Relaxed structures from a DFT study of the gas-phase abstraction MoH2(EtCp)2 + CH3 → MoH2(cyclo[C(CH2CH2)CHCHCHCH])(EtCp) + CH4

They can include metastable forms and fragments. Learned potentials proposed many of the starting structures.

A free molecule (14 C, 19 H and 1 Mo atoms, doublet), relaxed in ωB97X-D3(BJ):
34
pbc="F F F"
Mo 0.491 -0.037 0.128
C 1.8 2.709 -2.159
H 2.337 1.77 -1.995
H 2.173 3.418 -2.903
C 0.476 2.925 -1.508
H 0.305 4.007 -1.353
H -0.343 2.603 -2.185
C 0.306 2.2 -0.197
C -0.919 1.667 0.334
H -1.881 1.691 -0.173
C -0.68 1.149 1.651
H -1.414 0.722 2.33
C 0.699 1.38 1.935
H 1.213 1.105 2.853
C 1.293 2.023 0.816
H 2.337 2.318 0.731
C -1.528 -2.709 2.09
H -0.958 -1.907 2.584
H -2.382 -2.985 2.728
H -0.871 -3.59 2.019
C -2.002 -2.256 0.711
H -2.555 -3.077 0.221
H -2.721 -1.427 0.816
C -0.892 -1.808 -0.204
C -1.011 -0.864 -1.283
H -1.922 -0.327 -1.542
C 0.236 -0.783 -1.987
H 0.455 -0.184 -2.869
C 1.125 -1.694 -1.346
H 2.159 -1.88 -1.627
C 0.439 -2.316 -0.268
H 0.87 -3.05 0.41
H 1.224 -0.847 1.397
H 2.139 0.054 -0.157

The reactants' complex (15 C, 23 H and 1 Mo atoms, doublet), relaxed in ωB97X-D3(BJ):
39
pbc="F F F"
Mo 0.789 0.156 -0.684
C -3.205 0.121 -0.466
H -4.158 -0.417 -0.341
H -3.437 1.197 -0.508
H -2.581 -0.058 0.423
C -2.481 -0.346 -1.726
H -3.113 -0.145 -2.61
H -2.33 -1.436 -1.693
C -1.146 0.31 -1.966
C -0.077 -0.248 -2.732
H -0.09 -1.226 -3.212
C 0.958 0.741 -2.82
H 1.888 0.639 -3.375
C 0.54 1.902 -2.092
H 1.079 2.842 -1.99
C -0.759 1.622 -1.575
H -1.356 2.303 -0.972
C -0.013 -1.64 2.799
H -0.537 -2.415 3.378
H -0.761 -1.016 2.286
H 0.527 -1.001 3.516
C 0.939 -2.271 1.786
H 1.698 -2.873 2.318
H 0.389 -2.969 1.135
C 1.672 -1.286 0.913
C 2.043 0.043 1.257
H 1.77 0.557 2.176
C 2.82 0.603 0.202
H 3.274 1.591 0.198
C 2.935 -0.405 -0.811
H 3.501 -0.316 -1.736
C 2.216 -1.569 -0.379
H 2.145 -2.524 -0.897
H -0.413 -0.805 -0.041
H 0.113 1.1 0.513
C -1.225 2.325 2.453
H -2.133 2.045 1.916
H -0.785 1.628 3.169
H -0.694 3.241 2.188
